Calculated properties

* Cu(110) slab, initially bare, with H surface coverage of 8.4 atoms per square nanometre, removal of one surface atom as Cu(g), surface unit cell of 0.72 nm²: r²SCAN+rVV10 (remark: not checked against measurements; an upper bound) lowest-energy removal cost among the sites examined, any ligands taken off the surface 4.33 eV
* H-capped Si(100)-(2×1) dimer surface, one H per dimer atom, after F substitution of 0.8 H per square nanometre, removal of one surface atom as SiF(g), surface unit cell of 1.18 nm²: RPBE//r²SCAN+rVV10 (remark: not checked against measurements; an upper bound) lowest-energy removal cost among the sites examined, any ligands taken off the surface 5.33 eV
* initially bare Si0.5Ge0.5(100), with buckled dimers (p(2×2)), after adsorbing 8.2 Br per nm², removal of one surface atom as SiBr3(g), 1.23 nm² cell: RPBE//r²SCAN+rVV10 (remark: not checked against measurements; a rebuilt layer, which a real surface needn't reach; an upper bound; one random arrangement of the alloy) lowest-energy removal cost among the sites examined, any ligands taken off the surface 0.62 eV